Formula	Symmetry	Theory	Result
orthorhombic YMg<sub>10</sub>Ag<sub>2</sub>	Fmmm, No. 69	r2SCAN	plasma frequency 4.74 eV; rms Fermi velocity 6.12 ×10⁵ m/s; resistivity times mean free path 14.7 ×10⁻¹⁶ Ω m²; lowest plasma frequency 4.49 eV; highest plasma frequency 4.99 eV; resistivity times mean free path along best axis 14.0 ×10⁻¹⁶ Ω m²
orthorhombic La<sub>6</sub>Zn<sub>5</sub>Ge	Cmmm, No. 65	r2SCAN	plasma frequency 2.64 eV; rms Fermi velocity 2.76 ×10⁵ m/s; resistivity times mean free path 22.5 ×10⁻¹⁶ Ω m²; lowest plasma frequency 2.36 eV; highest plasma frequency 2.84 eV; resistivity times mean free path along best axis 20.2 ×10⁻¹⁶ Ω m²
NiIr	Pmma	r2SCAN	plasma frequency 4.47 eV; rms Fermi velocity 2.79 ×10⁵ m/s; resistivity times mean free path 7.74 ×10⁻¹⁶ Ω m²; lowest plasma frequency 3.62 eV; highest plasma frequency 4.88 eV; resistivity times mean free path along best axis 6.27 ×10⁻¹⁶ Ω m²
trigonal TiMo<sub>2</sub>NiP<sub>4</sub>	P-3m1, No. 164	r2SCAN	plasma frequency 2.55 eV; rms Fermi velocity 3.00 ×10⁵ m/s; resistivity times mean free path 25.2 ×10⁻¹⁶ Ω m²; lowest plasma frequency 2.54 eV; highest plasma frequency 2.57 eV; resistivity times mean free path along best axis 23.9 ×10⁻¹⁶ Ω m²
tetragonal YZr<sub>2</sub>Rh<sub>3</sub>	P4/mmm, No. 123	r2SCAN	plasma frequency 5.27 eV; rms Fermi velocity 5.12 ×10⁵ m/s; resistivity times mean free path 9.41 ×10⁻¹⁶ Ω m²; lowest plasma frequency 5.08 eV; highest plasma frequency 5.36 eV; resistivity times mean free path along best axis 9.10 ×10⁻¹⁶ Ω m²
orthorhombic ZrTi<sub>5</sub>Ir<sub>6</sub>	Immm, No. 71	r2SCAN	plasma frequency 3.50 eV; rms Fermi velocity 3.35 ×10⁵ m/s; resistivity times mean free path 15.6 ×10⁻¹⁶ Ω m²; lowest plasma frequency 3.31 eV; highest plasma frequency 3.67 eV; resistivity times mean free path along best axis 12.1 ×10⁻¹⁶ Ω m²
hexagonal ZrTiPt<sub>6</sub>	P6<sub>3</sub>/mmc, No. 194	r2SCAN	plasma frequency 1.79 eV; rms Fermi velocity 3.85 ×10⁵ m/s; resistivity times mean free path 75.0 ×10⁻¹⁶ Ω m²; lowest plasma frequency 1.37 eV; highest plasma frequency 2.42 eV; resistivity times mean free path along best axis 38.7 ×10⁻¹⁶ Ω m²
HfZrFeRu	F-43m	r2SCAN	plasma frequency 3.83 eV; rms Fermi velocity 5.18 ×10⁵ m/s; resistivity times mean free path 18.7 ×10⁻¹⁶ Ω m²
tetragonal HfTiIr<sub>6</sub>	P4/mmm, No. 123	r2SCAN	plasma frequency 5.42 eV; rms Fermi velocity 4.76 ×10⁵ m/s; resistivity times mean free path 8.80 ×10⁻¹⁶ Ω m²; lowest plasma frequency 5.29 eV; highest plasma frequency 5.67 eV; resistivity times mean free path along best axis 8.12 ×10⁻¹⁶ Ω m²
Ca3Cu8Ag	R3m	r2SCAN	plasma frequency 4.08 eV; rms Fermi velocity 4.47 ×10⁵ m/s; resistivity times mean free path 15.2 ×10⁻¹⁶ Ω m²; lowest plasma frequency 3.89 eV; highest plasma frequency 4.44 eV; resistivity times mean free path along best axis 13.8 ×10⁻¹⁶ Ω m²
Sc5Mg3	P4/mmm	r2SCAN	plasma frequency 2.93 eV; rms Fermi velocity 3.69 ×10⁵ m/s; resistivity times mean free path 23.0 ×10⁻¹⁶ Ω m²; lowest plasma frequency 0.56 eV; highest plasma frequency 3.56 eV; resistivity times mean free path along best axis 15.7 ×10⁻¹⁶ Ω m²
tetragonal Fr<sub>3</sub>PoF<sub>8</sub>	I-42m, No. 121	r2SCAN	plasma frequency 0.15 eV; rms Fermi velocity 0.96 ×10⁵ m/s; lowest plasma frequency 0.15 eV; highest plasma frequency 0.17 eV; spin polarisation of current -68 %
Ti2TeS2	P21/m	r2SCAN	plasma frequency 1.38 eV; rms Fermi velocity 2.01 ×10⁵ m/s; resistivity times mean free path 54.1 ×10⁻¹⁶ Ω m²; lowest plasma frequency 0.39 eV; highest plasma frequency 2.04 eV; resistivity times mean free path along best axis 25.7 ×10⁻¹⁶ Ω m²
tetragonal Hf<sub>2</sub>NbB<sub>2</sub>	P4/mbm, No. 127	r2SCAN	plasma frequency 4.71 eV; rms Fermi velocity 4.07 ×10⁵ m/s; resistivity times mean free path 9.69 ×10⁻¹⁶ Ω m²; lowest plasma frequency 4.21 eV; highest plasma frequency 5.56 eV; resistivity times mean free path along best axis 7.12 ×10⁻¹⁶ Ω m²
rhombohedral Y<sub>2</sub>Ni<sub>16</sub>Al	R3m, No. 160	r2SCAN	plasma frequency 2.88 eV; rms Fermi velocity 1.95 ×10⁵ m/s; resistivity times mean free path 16.4 ×10⁻¹⁶ Ω m²; lowest plasma frequency 2.68 eV; highest plasma frequency 2.97 eV; resistivity times mean free path along best axis 15.5 ×10⁻¹⁶ Ω m²
tetragonal La<sub>2</sub>Au<sub>3</sub>Zn<sub>4</sub>Sn	P-4m2, No. 115	r2SCAN	plasma frequency 4.37 eV; rms Fermi velocity 4.98 ×10⁵ m/s; resistivity times mean free path 13.7 ×10⁻¹⁶ Ω m²; lowest plasma frequency 2.73 eV; highest plasma frequency 5.00 eV; resistivity times mean free path along best axis 10.3 ×10⁻¹⁶ Ω m²
CaYZnIn	F-43m	r2SCAN	plasma frequency 4.05 eV; rms Fermi velocity 6.34 ×10⁵ m/s; resistivity times mean free path 20.3 ×10⁻¹⁶ Ω m²
BaMn3O6	C2/m	r2SCAN+U	plasma frequency 2.38 eV; rms Fermi velocity 4.40 ×10⁵ m/s; resistivity times mean free path 39.4 ×10⁻¹⁶ Ω m²; lowest plasma frequency 0.59 eV; highest plasma frequency 3.80 eV; resistivity times mean free path along best axis 15.9 ×10⁻¹⁶ Ω m²
monoclinic La<sub>3</sub>Ni<sub>4</sub>Cu<sub>2</sub>	C2/m, No. 12	r2SCAN	plasma frequency 2.98 eV; rms Fermi velocity 3.28 ×10⁵ m/s; resistivity times mean free path 19.3 ×10⁻¹⁶ Ω m²; lowest plasma frequency 2.69 eV; highest plasma frequency 3.19 eV; resistivity times mean free path along best axis 17.1 ×10⁻¹⁶ Ω m²
monoclinic La<sub>3</sub>NiAg	C2/m, No. 12	r2SCAN	plasma frequency 2.23 eV; rms Fermi velocity 2.64 ×10⁵ m/s; resistivity times mean free path 28.2 ×10⁻¹⁶ Ω m²; lowest plasma frequency 2.00 eV; highest plasma frequency 2.52 eV; resistivity times mean free path along best axis 22.3 ×10⁻¹⁶ Ω m²
monoclinic Mg<sub>2</sub>NbPd<sub>8</sub>	C2/m, No. 12	r2SCAN	plasma frequency 3.05 eV; rms Fermi velocity 3.09 ×10⁵ m/s; resistivity times mean free path 19.3 ×10⁻¹⁶ Ω m²; lowest plasma frequency 2.53 eV; highest plasma frequency 3.52 eV; resistivity times mean free path along best axis 15.3 ×10⁻¹⁶ Ω m²
hexagonal ErCuIn	P-62m, No. 189	r2SCAN	plasma frequency 3.79 eV; rms Fermi velocity 5.64 ×10⁵ m/s; resistivity times mean free path 19.9 ×10⁻¹⁶ Ω m²; lowest plasma frequency 2.51 eV; highest plasma frequency 5.52 eV; resistivity times mean free path along best axis 9.90 ×10⁻¹⁶ Ω m²
hexagonal GdPtP	P-6m2, No. 187	r2SCAN	plasma frequency 3.71 eV; rms Fermi velocity 6.15 ×10⁵ m/s; resistivity times mean free path 24.0 ×10⁻¹⁶ Ω m²; lowest plasma frequency 3.38 eV; highest plasma frequency 3.87 eV; resistivity times mean free path along best axis 23.6 ×10⁻¹⁶ Ω m²
Ta5Nb4V	P4/mmm	r2SCAN	plasma frequency 5.69 eV; rms Fermi velocity 4.23 ×10⁵ m/s; resistivity times mean free path 6.91 ×10⁻¹⁶ Ω m²; lowest plasma frequency 3.82 eV; highest plasma frequency 6.42 eV; resistivity times mean free path along best axis 5.44 ×10⁻¹⁶ Ω m²
rhombohedral MgAu<sub>12</sub>Al<sub>6</sub>	R-3, No. 148	r2SCAN	plasma frequency 4.64 eV; rms Fermi velocity 7.28 ×10⁵ m/s; resistivity times mean free path 17.8 ×10⁻¹⁶ Ω m²; lowest plasma frequency 4.40 eV; highest plasma frequency 5.09 eV; resistivity times mean free path along best axis 15.3 ×10⁻¹⁶ Ω m²
tetragonal BaCoSn<sub>3</sub>	I4mm, No. 107	r2SCAN	plasma frequency 2.35 eV; rms Fermi velocity 3.59 ×10⁵ m/s; resistivity times mean free path 34.8 ×10⁻¹⁶ Ω m²; lowest plasma frequency 2.03 eV; highest plasma frequency 2.88 eV; resistivity times mean free path along best axis 24.9 ×10⁻¹⁶ Ω m²
Ti4Pd2N	Fd-3m	r2SCAN	plasma frequency 1.91 eV; rms Fermi velocity 1.52 ×10⁵ m/s; resistivity times mean free path 22.7 ×10⁻¹⁶ Ω m²; spin polarisation of current -18 %
MnAgAu2	Fm-3m	r2SCAN	plasma frequency 6.16 eV; rms Fermi velocity 9.44 ×10⁵ m/s; resistivity times mean free path 12.5 ×10⁻¹⁶ Ω m²
Sc4MgPtCu2	R-3m	r2SCAN	plasma frequency 3.23 eV; rms Fermi velocity 3.36 ×10⁵ m/s; resistivity times mean free path 16.9 ×10⁻¹⁶ Ω m²; lowest plasma frequency 2.88 eV; highest plasma frequency 3.40 eV; resistivity times mean free path along best axis 15.5 ×10⁻¹⁶ Ω m²
trigonal Zr<sub>3</sub>NbAl<sub>2</sub>C<sub>2</sub>	P3m1, No. 156	r2SCAN	plasma frequency 3.18 eV; rms Fermi velocity 4.07 ×10⁵ m/s; resistivity times mean free path 21.9 ×10⁻¹⁶ Ω m²; lowest plasma frequency 2.50 eV; highest plasma frequency 3.48 eV; resistivity times mean free path along best axis 19.6 ×10⁻¹⁶ Ω m²
orthorhombic Ba<sub>3</sub>Ga<sub>2</sub>Si<sub>3</sub>	Cmcm, No. 63	r2SCAN	plasma frequency 1.93 eV; rms Fermi velocity 3.79 ×10⁵ m/s; resistivity times mean free path 54.4 ×10⁻¹⁶ Ω m²; lowest plasma frequency 1.08 eV; highest plasma frequency 2.82 eV; resistivity times mean free path along best axis 27.4 ×10⁻¹⁶ Ω m²
hexagonal Zn<sub>3</sub>Ga<sub>3</sub>Al	P6<sub>3</sub>/m, No. 176	r2SCAN	plasma frequency 9.50 eV; rms Fermi velocity 12.7 ×10⁵ m/s; resistivity times mean free path 7.25 ×10⁻¹⁶ Ω m²; lowest plasma frequency 9.39 eV; highest plasma frequency 9.72 eV; resistivity times mean free path along best axis 6.98 ×10⁻¹⁶ Ω m²